Simulation summary

Calculations on the gas-phase oxidative addition Rh(C2H4)Cp + CH3CH2I → Rh(C2H4)(C2H5)CpI with transition-state theory with Eckart tunneling on r2SCAN-D4//ωB97X-D3(BJ) (remark: the same calculation in ωB97M-V missed its lab check on rates; may be far slower at low pressure; backside and radical paths weren't searched) yield a log10 k at 100 °C (high-pressure limit, k in cm³ molecule⁻¹ s⁻¹) of -13.7, a log10 k at 200 °C (high-pressure limit, k in cm³ molecule⁻¹ s⁻¹) of -14.0, a log10 k at 300 °C (high-pressure limit, k in cm³ molecule⁻¹ s⁻¹) of -14.2 and a log10 k at 400 °C (high-pressure limit, k in cm³ molecule⁻¹ s⁻¹) of -14.3. With transition-state theory with Eckart tunneling on r2SCAN-D4//ωB97X-D3(BJ), we obtain for the gas-phase reaction SiCl3(CH2CH2CH3) + SiH3OH → SiCl2(OSiH3)(CH2CH2CH3) + HCl (second reactant: a molecular model of a lone silanol, in its smallest model; surface modeled: silica) (remark: not checked against measurements; part of the path wasn't followed, so the barrier may be higher) a log10 k at 100 °C (high-pressure limit, k in cm³ molecule⁻¹ s⁻¹) of -23.9, a log10 k at 200 °C (high-pressure limit, k in cm³ molecule⁻¹ s⁻¹) of -22.1, a log10 k at 300 °C (high-pressure limit, k in cm³ molecule⁻¹ s⁻¹) of -20.9 and a log10 k at 400 °C (high-pressure limit, k in cm³ molecule⁻¹ s⁻¹) of -20.1. With transition-state theory with Eckart tunneling on r2SCAN-D4//ωB97X-D3(BJ), we obtain for the exchange reaction GeCl4(g) + AlH3(g) → GeHCl3(g) + AlH2Cl(g) (remark: not checked against measurements; part of the path wasn't followed, so the barrier may be higher; overstated, as the saddle lies below the reactants) a log10 k at 100 °C (high-pressure limit, k in cm³ molecule⁻¹ s⁻¹) of -11.5, a log10 k at 200 °C (high-pressure limit, k in cm³ molecule⁻¹ s⁻¹) of -11.8, a log10 k at 300 °C (high-pressure limit, k in cm³ molecule⁻¹ s⁻¹) of -12.0 and a log10 k at 400 °C (high-pressure limit, k in cm³ molecule⁻¹ s⁻¹) of -12.1. With transition-state theory with Eckart tunneling on PW6B95-D3(BJ)//ωB97X-D3(BJ), we obtain for the gas-phase conversion of BCl3 to BCl2OCH3 via protonolysis by CH3OH with release of HCl (remark: the same calculation in ωB97M-V missed its lab check on rates) a log10 k at 100 °C (high-pressure limit, k in cm³ molecule⁻¹ s⁻¹) of -17.5, a log10 k at 200 °C (high-pressure limit, k in cm³ molecule⁻¹ s⁻¹) of -16.8, a log10 k at 300 °C (high-pressure limit, k in cm³ molecule⁻¹ s⁻¹) of -16.2 and a log10 k at 400 °C (high-pressure limit, k in cm³ molecule⁻¹ s⁻¹) of -15.8. Calculations on the gas-phase conversion of WO2Cl2 to WO2(HCOO)Cl via protonolysis by HCOOH with release of HCl with transition-state theory with Eckart tunneling on CCSD(T)//ωB97X-D3(BJ) (remark: the same calculation in ωB97M-V missed its lab check on rates; a lower saddle may exist; its basis overbinds saddles with such heavy atoms, so the barrier is probably too low) yield a log10 k at 100 °C (high-pressure limit, k in cm³ molecule⁻¹ s⁻¹) of -18.4, a log10 k at 200 °C (high-pressure limit, k in cm³ molecule⁻¹ s⁻¹) of -17.5, a log10 k at 300 °C (high-pressure limit, k in cm³ molecule⁻¹ s⁻¹) of -16.9 and a log10 k at 400 °C (high-pressure limit, k in cm³ molecule⁻¹ s⁻¹) of -16.4. With transition-state theory with Eckart tunneling on ωB97M-V//ωB97X-D3(BJ), we obtain for the gas-phase oxidative addition of Si2H6 to Pt(CH3)2(CO) to form Pt(SiH3)2(CH3)2(CO) (remark: this method missed its lab check on rates; overstated, as the saddle lies below the reactants; may be far slower at low pressure) a log10 k at 100 °C (high-pressure limit, k in cm³ molecule⁻¹ s⁻¹) of -9.5, a log10 k at 200 °C (high-pressure limit, k in cm³ molecule⁻¹ s⁻¹) of -10.0, a log10 k at 300 °C (high-pressure limit, k in cm³ molecule⁻¹ s⁻¹) of -10.7 and a log10 k at 400 °C (high-pressure limit, k in cm³ molecule⁻¹ s⁻¹) of -11.3. Calculations on the gas-phase ligand exchange RhCp(CO)2 + Al(CH3)3 → Rh(CH3)(CO)2 + Al(CH3)2Cp with transition-state theory with Eckart tunneling on r2SCAN-D4//ωB97X-D3(BJ) (remark: not checked against measurements; in ωB97M-V at 300 °C it's limited by the products' separation, so only an upper bound; part of the path wasn't followed, so the barrier may be higher) yield a log10 k at 100 °C (high-pressure limit, k in cm³ molecule⁻¹ s⁻¹) of -29.5, a log10 k at 200 °C (high-pressure limit, k in cm³ molecule⁻¹ s⁻¹) of -25.0, a log10 k at 300 °C (high-pressure limit, k in cm³ molecule⁻¹ s⁻¹) of -22.1 and a log10 k at 400 °C (high-pressure limit, k in cm³ molecule⁻¹ s⁻¹) of -20.2. Calculations on the gas-phase protolysis NbCl5 + CH3OH → Nb(CH3O)Cl4 + HCl with transition-state theory with Eckart tunneling on PBE0-D3(BJ)//ωB97X-D3(BJ) (remark: the same calculation in ωB97M-V missed its lab check on rates) yield a log10 k at 100 °C (high-pressure limit, k in cm³ molecule⁻¹ s⁻¹) of -13.6, a log10 k at 200 °C (high-pressure limit, k in cm³ molecule⁻¹ s⁻¹) of -13.6, a log10 k at 300 °C (high-pressure limit, k in cm³ molecule⁻¹ s⁻¹) of -13.6 and a log10 k at 400 °C (high-pressure limit, k in cm³ molecule⁻¹ s⁻¹) of -13.6. Calculations on the gas-phase protolysis TaCl5 + HN(CH3)2 → Ta(N(CH3)2)Cl4 + HCl with transition-state theory with Eckart tunneling on PW6B95-D3(BJ)//ωB97X-D3(BJ) (remark: the same calculation in ωB97M-V missed its lab check on rates; the pair may be trapped as a complex) yield a log10 k at 100 °C (high-pressure limit, k in cm³ molecule⁻¹ s⁻¹) of -20.0, a log10 k at 200 °C (high-pressure limit, k in cm³ molecule⁻¹ s⁻¹) of -18.7, a log10 k at 300 °C (high-pressure limit, k in cm³ molecule⁻¹ s⁻¹) of -17.9 and a log10 k at 400 °C (high-pressure limit, k in cm³ molecule⁻¹ s⁻¹) of -17.3. With transition-state theory with Eckart tunneling on r2SCAN-D4//ωB97X-D3(BJ), we obtain for the gas-phase protolysis Ti(N(CH3)2)4 + CH3OH → Ti(N(CH3)2)3(CH3O) + HN(CH3)2 (remark: the same calculation in ωB97M-V missed its lab check on rates; overstated, as the saddle lies below the reactants) a log10 k at 100 °C (high-pressure limit, k in cm³ molecule⁻¹ s⁻¹) of -13.8, a log10 k at 200 °C (high-pressure limit, k in cm³ molecule⁻¹ s⁻¹) of -14.0, a log10 k at 300 °C (high-pressure limit, k in cm³ molecule⁻¹ s⁻¹) of -14.1 and a log10 k at 400 °C (high-pressure limit, k in cm³ molecule⁻¹ s⁻¹) of -14.2. Calculations on the reaction TiI4(g) + SiH3N(CH3)2(g) → Ti(N(CH3)2)I3(g) + SiH3I(g) (ligand exchange) with transition-state theory with Eckart tunneling on r2SCAN-D4//ωB97X-D3(BJ) (remark: not checked against measurements) yield a log10 k at 100 °C (high-pressure limit, k in cm³ molecule⁻¹ s⁻¹) of -25.5, a log10 k at 200 °C (high-pressure limit, k in cm³ molecule⁻¹ s⁻¹) of -23.4, a log10 k at 300 °C (high-pressure limit, k in cm³ molecule⁻¹ s⁻¹) of -22.0 and a log10 k at 400 °C (high-pressure limit, k in cm³ molecule⁻¹ s⁻¹) of -20.9. With transition-state theory with Eckart tunneling on PBE0-D3(BJ)//ωB97X-D3(BJ), we obtain for Ga(CH3)3 + CH3 → Ga(CH2)(CH3)2 + CH4 (abstraction, gas phase) a log10 k at 100 °C (high-pressure limit, k in cm³ molecule⁻¹ s⁻¹) of -16.1, a log10 k at 200 °C (high-pressure limit, k in cm³ molecule⁻¹ s⁻¹) of -15.4, a log10 k at 300 °C (high-pressure limit, k in cm³ molecule⁻¹ s⁻¹) of -14.8 and a log10 k at 400 °C (high-pressure limit, k in cm³ molecule⁻¹ s⁻¹) of -14.4.